According to r2SCAN+rVV10, the reaction O-[C3H9Si]* + HfCl4 → O-HfCl3* + [C3H9Si]Cl at a full inhibitor layer of (dimethylamino)trimethylsilane (bound by SiMe3(NMe2) + H* → SiC3H9* + C2H7N; 2.8 per nm²) on amorphous SiO2 with 4.1 OH per nm² (1.45 nm² cell) (remark: one patch of a glass that a learned potential made; the slab has a lower form) has a d(Si–Cl) of the reacting pair at the TS of 2.64 Å, a d(Hf–O) of the reacting pair at the TS of 2.09 Å, a d(Si–O) of the reacting pair at the TS of 2.33 Å and a d(Hf–Cl) of the reacting pair at the TS of 2.44 Å.